First-principles data

- WC-type VN (P-6m2): r²SCAN modulus of rigidity 279 GPa, Young modulus 664 GPa; vs experiment: VN (Fm-3m): shear modulus 159 GPa (isotropic average); VN (NaCl type, Fm-3m): Young's modulus 357 GPa
- Li3LaPt2In2 (R-3m): r²SCAN modulus of rigidity 14 GPa, Young modulus 40 GPa
- monoclinic MgVO2 (P2/m): r²SCAN modulus of rigidity 118 GPa, Young modulus 290 GPa
- monoclinic Mg3W2O8(O2) (C2/c): r2SCAN+U modulus of rigidity 47 GPa, Young modulus 124 GPa
- Mn3O(SeO3)3 (C2/m): r²SCAN modulus of rigidity 23 GPa, Young modulus 59 GPa
- Pr7In3O2 (Cmmm): r²SCAN modulus of rigidity 35 GPa, Young modulus 90 GPa
- orthorhombic AuReO4 (Cmcm): r²SCAN modulus of rigidity 6 GPa, Young modulus 16 GPa
- orthorhombic Ru4Pt3 (Pnma): r²SCAN modulus of rigidity 116 GPa, Young modulus 308 GPa
- orthorhombic AgMgPS4 (Pna2_1): r2SCAN+rVV10 modulus of rigidity 17 GPa, Young modulus 45 GPa
- monoclinic Cs4AsCl3 (P2_1): r2SCAN+rVV10 modulus of rigidity 6 GPa, Young modulus 15 GPa
- triclinic La4FeGa3O12 (P-1): r²SCAN modulus of rigidity 87 GPa, Young modulus 225 GPa
- monoclinic Li17MnTiTa17O36 (Cm): r²SCAN modulus of rigidity 116 GPa, Young modulus 286 GPa